Computed values

Within r²SCAN, tetragonal ordered ZnSe0.75Te0.25 in I-42m is found to have a bulk modulus of 62 GPa.
Within r²SCAN, monoclinic FrCsH2O2 in Cm is found to have a bulk modulus of 21 GPa.
monoclinic HfZrNb2N4 in C2/m was studied in PET-OMat-S (machine-learned potential), where its bulk modulus equals 263 GPa.
MnGa2O4 in Fd-3m was studied in MACE-MPA-0 (machine-learned potential) (remark: not the ground state), where its bulk modulus equals 161 GPa.
Within PET-OMat-S (machine-learned potential), tetragonal BaSr3Rh4Co4Sn8 in I4mm is found to have a bulk modulus of 78 GPa.
tetragonal TiTa2Mo3 in P4/mmm was studied in PET-OMat-S (machine-learned potential), where its bulk modulus equals 198 GPa.
RbAgS3 in C2/c was studied in PET-OMat-S+D3(BJ) (machine-learned potential), where its bulk modulus equals 20 GPa.
Within SevenNet-0 (machine-learned potential), tetragonal Ti4MoNi in P4/mmm is found to have a bulk modulus of 146 GPa.
Within r²SCAN, orthorhombic HfZr2Ni4Ge2Si2 in Immm is found to have a bulk modulus of 174 GPa.
NbNiGe in I4/mmm was studied in PET-OMat-S (machine-learned potential), where its bulk modulus equals 178 GPa.
Within MACE-MPA-0 (machine-learned potential), orthorhombic Pd4Si in Fdd2 is found to have a bulk modulus of 127 GPa. In experiments on Pd4Si (amorphous), the bulk modulus is 180 GPa.
BaMgAuAg in R3m was studied in GGA-PBEsol, where its bulk modulus equals 42 GPa.
Sr4Ga2SiGeN2 in Pm was studied in GGA-PBEsol, where its bulk modulus equals 54 GPa.
Within GGA-PBEsol, orthorhombic La3FeC3 in Cmcm is found to have a bulk modulus of 96 GPa.
Within MACE-MPA-0 (machine-learned potential), monoclinic Pd3AuSn in C2/c is found to have a bulk modulus of 131 GPa.
monoclinic Ta3Te2Se4 in Cm was studied in rVV10, where its bulk modulus equals 39 GPa.